Calculated properties

When NH<sub>2</sub>NH/Ir(111) with 1.9 EtCp nm⁻² preadsorbed (cell cross-section 1.61 nm^2) is calculated with optB88-vdW//rev-vdW-DF2 (remark: the same calculation in rev-vdW-DF2 missed its lab check on clean surfaces; the clean surface's cell may differ in width), the weakening of adsorption relative to the clean surface (positive if weaker) is 0.48 eV. We ran r2SCAN ΔSCF on r2SCAN+rVV10 geometries on a Zn atom (in C2H5Zn; bonded to C, and to 4 Cu of the surface) of the adsorbed product of the step ZnEt2 → ZnEt* + Et* on bare Cu(100) (coverage 0.99 per nm²) (remark: not checked against measurements; the product may have lower forms) and found that its work-function-corrected Zn 2p3/2 core-level shift relative to Zn bonded to 2 C in gaseous ZnEt2 (adsorbate-free surface Φ added) is -2.70 eV, its initial-state part of the Zn 2p3/2 shift (relative to Zn bonded to 2 C in gaseous ZnEt2, after adding the adsorbate-free surface's work function) is 0.57 eV and its final-state (screening) part of the Zn 2p3/2 shift (relative to Zn bonded to 2 C in gaseous ZnEt2, after adding the adsorbate-free surface's work function) is -3.27 eV. We ran r2SCAN+rVV10 on the reaction Al-O + H2O → Al-OH + H-O of one molecule with one Al-O bond in amorphous LaAlO3 (at one 1.75 Å bond picked as typical, with the attacked Al bonded to 4 O, and the leaving O to 2 Al and 2 La at angles of 85°, 121° and 126° to the bond) (remark: barely checked against measurements; a learned potential made the glass; other bonds change too; probably about 0.2 eV too low, to judge by coupled cluster on molecules; the search is unsure in glasses with a metal) and found that its ΔE‡ (relative to the separated gas molecule and glass) is 1.10 eV. We ran rev-vdW-DF2 on the band of the O-H stretch of OH bonded to Y (one mode per cell) at the reacting site before the step Y-O-H* + HfCl4 → Y-O-HfCl3* + HCl (earlier: YCp3 binds at O-H and loses Cp as CpH, then H2O replaces the grafted group's Cp with OH, releasing CpH (twice)) on (101) surface of α-cristobalite SiO<sub>2</sub> with 4.9 Q³ silanols/nm² (supercell cross-section 1.6 nm²) (remark: not checked against measurements; one OH had gained or lost an atom beforehand, which the equation doesn't show) and found that its IR intensity per cell with the field normal to the surface is 76 km/mol.